DFT results

formula, system, functional, remark, result
an isolated pair of neutral Mn and Tc atoms, "lowest electronic state found, relative to the separate atoms", scalar-relativistic Hartree-Fock, not checked against measurements, interatomic potential at 2 Å 3.759 eV
isolated neutral S–Sc atom pair, "pair energy minus the sum of the isolated-atom energies, lowest state found", scalar-relativistic MP2, "not checked against measurements; less sure, as one determinant describes the pair poorly", interatomic potential at 1.1 Å 47.56 eV; interatomic potential at 1.4 Å 11.84 eV
an isolated pair of neutral F and Pb atoms, "lowest electronic state found, relative to the separate atoms", scalar-relativistic r²SCAN, "not checked against measurements; lacks spin-orbit coupling, which matters here", interatomic potential at 0.9 Å 143.1 eV; interatomic potential at 1 Å 89.61 eV; interatomic potential at 1.1 Å 55.68 eV; interatomic potential at 1.2 Å 32.64 eV; interatomic potential at 1.3 Å 17.93 eV; interatomic potential at 1.4 Å 8.673 eV
isolated neutral Ca–In atom pair, "pair energy minus the sum of the isolated-atom energies, lowest state found", scalar-relativistic LDA, not checked against measurements, interatomic potential at 0.6 Å 990.2 eV; interatomic potential at 0.7 Å 574.6 eV; interatomic potential at 0.8 Å 348.2 eV; interatomic potential at 0.9 Å 222.1 eV; interatomic potential at 1 Å 147.3 eV; interatomic potential at 1.1 Å 99.95 eV
an isolated pair of neutral Ga and Xe atoms, "lowest electronic state found, relative to the separate atoms", scalar-relativistic ωB97M-V, not checked against measurements, interatomic potential at 1.3 Å 58.08 eV; interatomic potential at 1.4 Å 40.57 eV; interatomic potential at 1.5 Å 28.55 eV; interatomic potential at 1.6 Å 20.20 eV; interatomic potential at 1.8 Å 10.25 eV; interatomic potential at 2 Å 5.295 eV
isolated neutral Ru–Lu atom pair, "pair energy minus the sum of the isolated-atom energies, lowest state found", scalar-relativistic Hartree-Fock, not checked against measurements, interatomic potential at 0.8 Å 600.6 eV; interatomic potential at 0.9 Å 352.8 eV; interatomic potential at 1 Å 210.1 eV; interatomic potential at 1.1 Å 127.2 eV; interatomic potential at 1.2 Å 77.77 eV; interatomic potential at 1.3 Å 47.69 eV
isolated neutral As–Ta atom pair, "pair energy minus the sum of the isolated-atom energies, lowest state found", scalar-relativistic CCSD(T), "not checked against measurements; lacks spin-orbit coupling, which matters here", interatomic potential at 1.6 Å 10.47 eV; interatomic potential at 1.8 Å 1.078 eV; interatomic potential at 2 Å -2.629 eV; interatomic potential at 2.2 Å -3.552 eV
isolated neutral H–Rb atom pair, "pair energy minus the sum of the isolated-atom energies, lowest state found", scalar-relativistic PBE0, not checked against measurements, interatomic potential at 0.05 Å 7143.9 eV; interatomic potential at 0.07 Å 4477.8 eV; interatomic potential at 0.1 Å 2630.6 eV; interatomic potential at 0.125 Å 1835.2 eV; interatomic potential at 0.15 Å 1336.0 eV; interatomic potential at 0.2 Å 769.9 eV
isolated neutral Nb–Sb atom pair, "pair energy minus the sum of the isolated-atom energies, lowest state found", scalar-relativistic r²SCAN, not checked against measurements, interatomic potential at 1.4 Å 50.16 eV; interatomic potential at 1.5 Å 32.96 eV; interatomic potential at 1.6 Å 21.22 eV; interatomic potential at 1.8 Å 7.922 eV; interatomic potential at 2 Å 1.400 eV; interatomic potential at 2.2 Å -1.464 eV
isolated neutral K–Kr atom pair, "pair energy minus the sum of the isolated-atom energies, lowest state found", scalar-relativistic LDA, not checked against measurements, interatomic potential at 3.25 Å -0.009 eV; interatomic potential at 3.5 Å -0.033 eV
isolated neutral Sc–Cs atom pair, "pair energy minus the sum of the isolated-atom energies, lowest state found", scalar-relativistic Hartree-Fock, not checked against measurements, interatomic potential at 1.2 Å 95.62 eV; interatomic potential at 1.3 Å 69.03 eV; interatomic potential at 1.4 Å 50.10 eV; interatomic potential at 1.5 Å 37.00 eV; interatomic potential at 1.6 Å 27.32 eV; interatomic potential at 1.8 Å 15.00 eV
isolated neutral Al–Ge atom pair, "pair energy minus the sum of the isolated-atom energies, lowest state found", scalar-relativistic ωB97M-V, not checked against measurements, interatomic potential at 1.1 Å 44.10 eV; interatomic potential at 1.2 Å 30.00 eV; interatomic potential at 1.3 Å 20.33 eV; interatomic potential at 1.4 Å 13.55 eV; interatomic potential at 1.5 Å 8.715 eV; interatomic potential at 1.6 Å 5.275 eV
isolated neutral Be–Ne atom pair, "pair energy minus the sum of the isolated-atom energies, lowest state found", scalar-relativistic Hartree-Fock, not checked against measurements, interatomic potential at 0.6 Å 82.94 eV; interatomic potential at 0.7 Å 46.81 eV; interatomic potential at 0.8 Å 26.76 eV; interatomic potential at 0.9 Å 15.64 eV; interatomic potential at 1 Å 9.454 eV; interatomic potential at 1.1 Å 6.005 eV
isolated neutral Ag–Os atom pair, "pair energy minus the sum of the isolated-atom energies, lowest state found", scalar-relativistic MP2, not checked against measurements, interatomic potential at 0.4 Å 7981.0 eV; interatomic potential at 1 Å 260.5 eV
isolated neutral As–Sr atom pair, "pair energy minus the sum of the isolated-atom energies, lowest state found", scalar-relativistic Hartree-Fock, not checked against measurements, interatomic potential at 2.2 Å 2.584 eV; interatomic potential at 2.4 Å 1.132 eV
isolated neutral H–Hf atom pair, "pair energy minus the sum of the isolated-atom energies, lowest state found", scalar-relativistic PBE0, "not checked against measurements; lacks spin-orbit coupling, which matters here", interatomic potential at 1 Å 8.764 eV; interatomic potential at 1.1 Å 4.651 eV; interatomic potential at 1.2 Å 1.904 eV; interatomic potential at 1.3 Å 0.066 eV; interatomic potential at 1.4 Å -1.143 eV
isolated neutral Ca–Pb atom pair, "pair energy minus the sum of the isolated-atom energies, lowest state found", scalar-relativistic CCSD(T), "not checked against measurements; lacks spin-orbit coupling, which matters here", interatomic potential at 1.6 Å 21.68 eV; interatomic potential at 1.8 Å 10.92 eV; interatomic potential at 2 Å 5.562 eV; interatomic potential at 2.2 Å 2.514 eV; interatomic potential at 2.4 Å 0.628 eV; interatomic potential at 2.6 Å -0.357 eV
an isolated pair of neutral Cu and Os atoms, "lowest electronic state found, relative to the separate atoms", scalar-relativistic CCSD(T), "not checked against measurements; lacks spin-orbit coupling, which matters here", interatomic potential at 1.8 Å 2.251 eV; interatomic potential at 2 Å -0.405 eV; interatomic potential at 2.2 Å -1.300 eV
isolated neutral Ne–Zr atom pair, "pair energy minus the sum of the isolated-atom energies, lowest state found", scalar-relativistic CCSD(T), not checked against measurements, interatomic potential at 2.6 Å 0.333 eV; interatomic potential at 2.8 Å 0.217 eV
isolated neutral C–Te atom pair, "pair energy minus the sum of the isolated-atom energies, lowest state found", scalar-relativistic MP2, not checked against measurements, interatomic potential at 1.6 Å -3.220 eV; interatomic potential at 1.8 Å -5.099 eV
an isolated pair of neutral K and Lu atoms, "lowest electronic state found, relative to the separate atoms", scalar-relativistic Hartree-Fock, not checked against measurements, interatomic potential at 0.7 Å 578.4 eV; interatomic potential at 0.8 Å 356.5 eV; interatomic potential at 0.9 Å 226.0 eV; interatomic potential at 1 Å 148.2 eV; interatomic potential at 1.1 Å 101.1 eV; interatomic potential at 1.2 Å 70.31 eV
an isolated pair of neutral Sc and Tc atoms, "lowest electronic state found, relative to the separate atoms", scalar-relativistic MP2, "not checked against measurements; less sure, as one determinant describes the pair poorly; far from CCSD(T), as second order isn't enough", interatomic potential at 1.8 Å -2.872 eV
isolated neutral P–Hg atom pair, "pair energy minus the sum of the isolated-atom energies, lowest state found", scalar-relativistic r²SCAN, not checked against measurements, interatomic potential at 0.25 Å 11086.5 eV; interatomic potential at 0.3 Å 7105.7 eV; interatomic potential at 0.35 Å 4787.9 eV; interatomic potential at 0.4 Å 3335.2 eV; interatomic potential at 0.45 Å 2371.1 eV; interatomic potential at 0.5 Å 1720.5 eV
isolated neutral La–Os atom pair, "pair energy minus the sum of the isolated-atom energies, lowest state found", scalar-relativistic PBE0, "not checked against measurements; lacks spin-orbit coupling, which matters here", interatomic potential at 1.8 Å -1.233 eV; interatomic potential at 2 Å -4.500 eV